DFT results

| Compound | Space group | System | Theory | Remark | Result |
|---|---|---|---|---|---|
| Mn5Si3-type Zr$_{5}$Si$_{3}$ | - | substitutional cadmium on the silicon site (CdSi), sublattice concentration 1/12 | HSE06 | - | mean density of states in a window of roughly ±0.4 eV centred on E$_{F}$ 0.383 states/eV per atom |
| Pt$_{2}$SSe$_{2}$Te | #8 | substitutional antimony on the tellurium site (SbTe) (site 2 of 2), 25% Sb doping | r²SCAN+D3(BJ) | - | mean density of states in a window of roughly ±0.4 eV centred on E$_{F}$ 0.185 states/eV per atom |
| Hf$_{2}$TaSe$_{6}$ | - | neutral vacant selenium site (VSe) (next to 3 Hf) in a sheet, supercell of 27 atoms | vdW-DF-cx | doubtful | mean density of states in a window of roughly ±0.4 eV centred on E$_{F}$ 0.393 states/eV per atom |
| Ba$_{2}$LaHfO$_{6}$ | #12 | neutral hafnium self-interstitial ($\mathrm{Hf_{i}}$), supercell of 30 atoms | MS2 | doubtful: the average over energy may be far from the value at the Fermi level itself, and can even change the other way | mean density of states in a window of roughly ±0.4 eV centred on E$_{F}$ 0.090 states/eV per atom |
| Ti$_{4}$AuAg | #123 | neutral vacant gold site (VAu), supercell of 24 atoms | PBEsol | - | mean density of states in a window of roughly ±0.4 eV centred on E$_{F}$ 0.859 states/eV per atom |
| CoWP$_{2}$ | #194 | substitutional nickel on the cobalt site (NiCo), sublattice concentration 1/8 | SCAN | - | mean density of states in a window of roughly ±0.4 eV centred on E$_{F}$ 0.369 states/eV per atom |
| IrNi2Sb6 | P-31m | Pt substituting for Ni, 1 in 6 | PBEsol | - | mean density of states in a window of roughly ±0.4 eV centred on E$_{F}$ 0.335 states/eV per atom |
| MgNi$_{6}$As$_{4}$ | #187 | - | LDA | - | mean density of states in a window of roughly ±0.4 eV centred on E$_{F}$ 0.575 states/eV per atom |
| Hf$_{11}$CdSi$_{8}$ | #87 | - | WC | - | mean density of states in a window of roughly ±0.4 eV centred on E$_{F}$ 0.536 states/eV per atom |
| Sc$_{3}$Hf$_{3}$MnTeSe | #174 | - | HSEsol | - | mean density of states in a window of roughly ±0.4 eV centred on E$_{F}$ 0.522 states/eV per atom; spin polarization around the Fermi energy -6.42 %; maximum local spin moment 2.789 μ_B |
| Hf2Ta2V3C7 | R3m | - | optB86b-vdW | - | mean density of states in a window of roughly ±0.4 eV centred on E$_{F}$ 0.381 states/eV per atom |
| K2ScRuO6 | Fm-3m | Rb substituting for K, 1 in 8 | r2SCAN | - | mean density of states in a window of roughly ±0.4 eV centred on E$_{F}$ 0.401 states/eV per atom |
| AuAg$_{14}$Zn | #38 | neutral interstitial hydrogen atom ($\mathrm{H_{i}}$), supercell of 32 atoms | HISS | - | mean density of states in a window of roughly ±0.4 eV centred on E$_{F}$ 0.210 states/eV per atom |
| Fe$_{3}$Pt$_{5}$ | #10 | substitutional nickel on the iron site (NiFe) (next to 2 Fe and 10 Pt), sublattice concentration 1/12 | PBEsol | - | mean density of states in a window of roughly ±0.4 eV centred on E$_{F}$ 0.928 states/eV per atom; spin polarization around the Fermi energy 2.95 %; total spin moment m$_{s}$ of the cell 2.442 μ_B; maximum local spin moment 3.141 μ_B |
| NbNiSi | #74 | - | HISS | - | mean density of states in a window of roughly ±0.4 eV centred on E$_{F}$ 0.430 states/eV per atom |
| Hf2ZrSe2Te4 | P3m1 | - | N12 | - | mean density of states in a window of roughly ±0.4 eV centred on E$_{F}$ 0.251 states/eV per atom |
| D03 Fe$_{3}$Al | - | substitutional silver on the aluminum site (AgAl), sublattice concentration 1/8 | PBEsol | - | mean density of states in a window of roughly ±0.4 eV centred on E$_{F}$ 1.032 states/eV per atom; spin polarization around the Fermi energy -25.81 %; total spin moment m$_{s}$ of the cell 47.99 μ_B; maximum local spin moment 2.402 μ_B |
| La2Sb | P4/nmm | - | r2SCAN | - | mean density of states in a window of roughly ±0.4 eV centred on E$_{F}$ 1.041 states/eV per atom |
| Mg4FePt5Pd4 | Cm | middle pair | r2SCAN | - | mean density of states in a window of roughly ±0.4 eV centred on E$_{F}$ 0.506 states/eV per atom; spin polarization around the Fermi energy -18.21 %; total spin moment m$_{s}$ of the cell 7.816 μ_B; maximum local spin moment 3.491 μ_B; defect pairing energy (negative when pairing is favourable) 1.000 eV |
| BaPt2Al2 | I4/mmm | Pd substituting for Pt, 25% Pd | r2SCAN | - | mean density of states in a window of roughly ±0.4 eV centred on E$_{F}$ 0.458 states/eV per atom |
| Ni$_{2}$Al$_{9}$ | #14 | neutral aluminum on the nickel site (AlNi), supercell of 44 atoms | r2SCAN | - | mean density of states in a window of roughly ±0.4 eV centred on E$_{F}$ 0.326 states/eV per atom |
| Mg$_{2}$RhAu | #123 | - | r2SCAN | - | mean density of states in a window of roughly ±0.4 eV centred on E$_{F}$ 0.270 states/eV per atom |
| FeNiSnO4 | Imma | Cu substituting for Fe, 1 in 4 | r²SCAN+rVV10 | doubtful: the average over energy may be far from the value at the Fermi level itself, and can even change the other way | mean density of states in a window of roughly ±0.4 eV centred on E$_{F}$ 0.304 states/eV per atom |
| Zr$_{2}$N$_{2}$Te | #194 | substitutional chlorine on the tellurium site (ClTe), sublattice concentration 1/6 | PBEsol | - | mean density of states in a window of roughly ±0.4 eV centred on E$_{F}$ 0.113 states/eV per atom |
| Nb$_{6}$CN$_{2}$ | #149 | substitutional arsenic on the nitrogen site (AsN) (site 2 of 2), sublattice concentration 1/6 | r2SCAN | - | mean density of states in a window of roughly ±0.4 eV centred on E$_{F}$ 0.390 states/eV per atom |
| Ta$_{7}$Nb | #139 | substitutional zirconium on the tantalum site (ZrTa) (site 1 of 3), 7.14% Zr doping | HSE06 | - | mean density of states in a window of roughly ±0.4 eV centred on E$_{F}$ 1.144 states/eV per atom |
| GeSi$_{7}$ | #166 | substitutional arsenic on the germanium site (AsGe), +0.8% biaxial strain in the (0001) plane (cubic {111}), 25% As substitution | HSE12s | - | mean density of states in a window of roughly ±0.4 eV centred on E$_{F}$ 0.374 states/eV per atom |
| Hf$_{2}$ZrIrAu$_{2}$Al$_{3}$ | #38 | neutral vacant zirconium site (VZr), supercell of 36 atoms | OFR2 | - | mean density of states in a window of roughly ±0.4 eV centred on E$_{F}$ 0.565 states/eV per atom |
| BiPTe | #62 | - | r2SCAN | - | mean density of states in a window of roughly ±0.4 eV centred on E$_{F}$ 0.184 states/eV per atom |
| VWRu6 | P-6m2 | - | HSE06 | - | mean density of states in a window of roughly ±0.4 eV centred on E$_{F}$ 0.958 states/eV per atom |
| La$_{2}$Pd$_{4}$InGe$_{3}$ | #115 | neutral vacant germanium site (VGe) (4-fold site), supercell of 30 atoms | r2SCAN | - | mean density of states in a window of roughly ±0.4 eV centred on E$_{F}$ 0.625 states/eV per atom |
| TiAl3-type Pd$_{3}$In | - | substitutional beryllium on the palladium site (BePd) (site 2 of 2), sublattice concentration 1/24 | PBEsol | - | mean density of states in a window of roughly ±0.4 eV centred on E$_{F}$ 0.445 states/eV per atom |